First-principles data

- cubic indium(III) phosphide (F-43m, #216), -2% strain applied along the [111] axis: GFN1-xTB (tight binding) strain energy per atom 2.836 meV per atom, uniaxial tensile stress (negative in compression) -1.707 GPa
- TiTaO4 (P-4m2, #115): DFT (PBEsol) formation energy -2.79 eV/atom
- Ni2AuAlSb2 (R3m), -2.4% biaxial strain in the (0001) plane: DFT (PBEsol) lattice strain Δd/d0 of the (0001) planes 3.103 %
- InAlNAs (R3m, #160): MS2 (remark: doubtful) density of states within about 0.2 eV of the Fermi energy 0.220 states/eV per atom, mean carrier speed at the Fermi energy 8.399 10⁵ m/s
- ordered In0.75Ga0.25Se0.75S0.25, freestanding sheet, under an in-plane biaxial strain of +2.4%: DFT (PBE) EA 4.45 eV
- ordered Ga0.4Al0.6As (R3m, #160): DFT-LDA (remark: without LO-TO splitting) ω_max(Γ) 382 cm⁻¹
- 4H-zinc(II) sulfide (P6_3mc, #186), (0001) biaxial strain, ε = -2.25%: DFT (PBEsol) lattice strain Δd/d0 of the (0001) planes 1.469 %
- Cd4Hg3SeTe6 (R3m, #160): PET-MAD-S 1.6 (machine-learned potential) formation energy -0.44 eV/atom
- PdN6H12O4 (C2/m, #12), (001) biaxial strain, ε = +2.4%: r2SCAN+rVV10 atomic volume 8.8 Å3/atom
- CdHg2S3 (Cm, #8), (100) biaxial strain, ε = -3%: DFT (PBEsol) strain energy per atom 13.60 meV per atom, mean in-plane stress σ∥ (positive = tensile) -2.756 GPa
- In2AlAs3 (P3m1, #156): DFT (PBE) calculated band gap 0.23 eV
- BN (boron nitride), freestanding sheet, under an in-plane biaxial strain of +2%: Tersoff (force field) lowest zone-center optical phonon frequency (negative if imaginary) 893.1 cm⁻¹
- In2GaAs3 (I-4m2, #119): MACE-MPA-0 (machine-learned potential) lowest zone-center optical phonon frequency (negative if imaginary) 55.66 cm⁻¹
- weberite-type Ag2NiAlF7: PBE+U highest spin magnetic moment among all atomic sites 1.850 μ_B
- In2AlP2Sb (Imm2): PET-OMAD-S (machine-learned potential) (remark: without LO-TO splitting) ω_max(Γ) 374 cm⁻¹
- rhombohedral double perovskite Ba2LaIrO6: DFT (PBE) formation energy -2.32 eV/atom
- ZrNbGe2S8 (Immm): MACE-MPA-0 (machine-learned potential) lowest zone-center optical phonon frequency (negative if imaginary) -89.47 cm⁻¹
- GaAl2N3 (P3m1, #156), P3m1 ordering, 17% unlike pairs: PET-OMat-S (machine-learned potential) atomic volume 11.0 Å3/atom
- InGa3AlP5 (R3m): r2SCAN+rVV10 effective mass of electrons 0.16 m0
- ordered PbS0.5Se0.25Te0.25 (Cmmm, #65), uniaxial ε_[010] = +2%, ε⊥ = 0: DFT (PBEsol) strain energy per atom 4.358 meV per atom, uniaxial tensile stress (negative in compression) 2.401 GPa
- SnPbSi (Cm): DFT (PBE) average nearest-neighbor distance at the 4-coordinate Pb site 2.858 Å
- MgZn6O7 (Imm2, #44): MACE-MPA-0 (machine-learned potential) lowest zone-center optical phonon frequency (negative if imaginary) 56.96 cm⁻¹
- Ga (gallium) (Cmce, #64), -2.4% strain applied along the [010] axis: DFT (PBEsol) density of states within about 0.2 eV of the Fermi energy 0.232 states/eV per atom, strain energy per atom 3.799 meV per atom, uniaxial tensile stress (negative in compression) -2.354 GPa
- ordered Zr0.5Ti0.5S2 (P2_1/m, #11): DFT (PBEsol) average distance from the S site to its first coordination shell 2.535 Å